First-principles data

compound  space group  system  theory  remark  result
lanthanum stannate pyrochlore  -  substitutional Cr impurity at the Sn site, sublattice concentration 1/8  DFT (PBEsol)  -  theoretical gap between the highest occupied and lowest unoccupied levels 0.000 eV
Sc4Ag2ZnGa  R-3m, No. 166  (11-20) surface plane, d_slab = 7.1 Å  r2SCAN+SOC  doubtful: it includes the strain energy of another functional's geometry  surface energy σ 1.3 J m-2
Cu5Ge  C2/m  neutral Ge-on-Cu antisite (site 2 of 3), 36-atom cell, Cu-rich  hybrid DFT (HSE06)  doubtful: it includes the strain energy of another functional's geometry  E_form 0.9 eV
SrPtIn  P213  (001) surface, 10.5 Å film  r2SCAN+SOC  -  E_vac − E_F 3.6 eV
BaAg2In2  Cmme, No. 67  substitutional Cs impurity at the Ba site, sublattice concentration 1/6  hybrid DFT (HSE06)  -  electronic DOS in a window of about ±0.4 eV centered on the Fermi energy 0.511 states/eV per atom
Sr2Au3Ga  Pmm2, No. 25  neutral Au monovacancy (next to 3 Au), calculated in a cell of 24 atoms  DFT (r2SCAN)  -  average outward displacement of the defect's nearest neighbors -0.006 Å; maximum host-atom displacement 0.036 Å
TaNb3Mn2Ru6  I4mm, No. 107  -  PBEsol+SOC  -  magnetic moment per atom 0.7 μ_B/atom
palladium(II) selenide  R3m, No. 160  (11-20) surface plane, d_slab = 5.3 Å  rMS-RPBEl  -  E_vac − E_F 5.0 eV